Simulation summary

compound; case; theory; remark; shortest bond length O-Ti [Å]; longest bond length O-Ti [Å]; bond length O-Si (to the adsorbate) [Å]
clean anatase TiO2(101) surface; "surface O atom (bonded to 3 Ti, and to Si of the adsorbate; 0.3 Å below the adsorbate-free surface's top heavy atom) beside intact adsorbed SiF4, adsorbed at an areal density of 0.86/nm²"; r²SCAN+rVV10; at best metastable, as a reacted form is lower; 2.11; 2.21; 1.73